Calculated properties

Q: What does r2SCAN give for cubic AgPt₇ (Fm3̄m, #225)?
A: The net magnetization is 0.00 μ_B/atom.

Q: What does the study of adsorption in HSE06 (starting from r2SCAN+D4's structures) give for trigonal Bi₄GeSe₇(0001) (P3̄m1, #164)?
A: The E_ads of CO (HSE06) is -0.04 eV.